DFT results

Task: estimate the DFT (r2SCAN) result for Mg₂Sr₃BaAs₄ (Cm, monoclinic) (under uniaxial strain of -0.75% in the [001] direction).
Answer: calculated band gap 1.5 eV

Task: estimate the DFT (r2SCAN) result for L12 Pd₃Ti ((001) biaxial strain, ε = +2%).
Answer: lowest Γ-point phonon frequency excluding acoustic modes (imaginary reported as negative) 116.6 cm^-1

Q: What does PET-MAD-S 1.6 (machine-learned potential) give for InGa2AlSb4 (Pmm2) (remark: without LO-TO splitting)?
A: The top zone-centre optical mode is 320 cm^-1.

Q: What does DFT (r2SCAN) give for Cu₂SrSe₂ (P3̄m1, trigonal)?
A: The cell volume per atom is 21 A^3/atom.

Task: estimate the hybrid DFT (HSE06) result for Ag3SiF7 (Cm).
Answer: calculated band gap 2.8 eV

Q: What does DFT (r2SCAN) give for Nb₂HfCN₂ (I4mm, tetragonal)?
A: The cell volume per atom is 11 A^3/atom.

Task: estimate the hybrid DFT (HSE06) result for WC-type ZrTe (uniaxial strain ∥ [112̄0]: +1.5%, transverse dimensions constant) (remark: without LO-TO splitting).
Answer: top zone-centre optical mode 209 cm^-1

Q: What does PET-OMat-S (machine-learned potential) give for Al₃Co₄Ge (P4/mmm, tetragonal)?
A: The cell volume per atom is 12 A^3/atom.

Task: estimate the hybrid DFT (HSE06) result for Mg2Sc2MoWO8 (C2/m) (at 5 GPa) (remark: not the ground state).
Answer: calculated band gap 1.7 eV

Task: estimate the r2SCAN+rVV10+SOC result for PbSr₃O₄ (Amm2, orthorhombic) ((100) biaxial strain, ε = +4.5%).
Answer: elastic strain energy 32.61 meV per atom and half-trace of the in-plane stress tensor (compression negative) 5.897 GPa

Q: What does PET-MAD-S 1.6 (machine-learned potential) give for Cu2GaBSe4 (I-4)?
A: The K0 is 73 GPa.

Q: What does r2SCAN+D3(BJ) give for Ag2S (C2/m)?
A: The largest normal-mode wavenumber at the simulation cell's Brillouin-zone center is 269.5 cm^-1.